First-principles data

Y₃PdAg₂ (P4/mmm, tetragonal) by WC -> electronic density of states near the Fermi level (within about 0.4 eV) 0.759 states/eV per atom
CaVB4 (P6/mmm) by PBEsol (remark: without LO-TO splitting) -> highest phonon wavenumber at q = 0 (without LO–TO splitting) 838 cm-1